Calculated properties

formula	system	theory	²⁷Al nuclear quadrupole coupling constant (NQCC) [MHz]	quadrupole asymmetry parameter	local spin population from Voronoi analysis [electrons]	s-orbital spin population in the atom's PAW sphere [electrons]	p-orbital spin population in the atom's PAW sphere [electrons]	d-projected spin magnetization within the atom's PAW sphere [electrons]
w-AlN	Li on the Al site paired with a N vacancy, charge 0, spin 1/2, about Cs symmetry, nucleus: Al with 3 N at 1.82 to 1.84 Å, 3.45 Å from the atom with the most spin	HSE06	27.2	0.09	0.145	0.001	0.016	0.006